* O$_2$ClF (Cc): HSE06+D3 (remark: doubtful) m$_h$* (harmonic average over directions) 4.066 mₑ